Calculated properties

N adatom on Ir(211) precovered with 9.1 NH per nm², 1.09 nm² cell by rev-vdW-DF2 -> nearest-neighbour N_ads–Ir_surf distance 1.94 Å